DFT results

MoCl5 adsorbed on Mo(110) precovered with 23.2 B per nm², 1.12 nm² cell | optB88-vdW//rev-vdW-DF2 (remark: the same calculation in rev-vdW-DF2 missed its lab check on clean surfaces) | E_ads (negative if bound) -1.39 eV
OH on clean Cu(111), coverage 1.14 × 10¹⁴ cm⁻², molecular state | r2SCAN+rVV10 (remark: this method missed its lab check) | adsorption energy E_ads (negative = exothermic) -3.21 eV
EtSH adsorbed on α-quartz SiO2(0001) with 9.7 geminal silanols per nm², coverage 0.70 per nm², intact | ωB97M-V//r2SCAN+rVV10 (remark: the same calculation in r2SCAN+rVV10 missed its lab check) | adsorption energy E_ads (negative = exothermic) -0.39 eV
MeSH adsorbed on bare Ru(0001), coverage 0.99 × 10¹⁴ cm⁻², molecular state | r2SCAN+rVV10 (remark: this method missed its lab check; at best metastable, as a reacted form is lower in r2SCAN+rVV10) | adsorption energy E_ads (negative = exothermic) -1.80 eV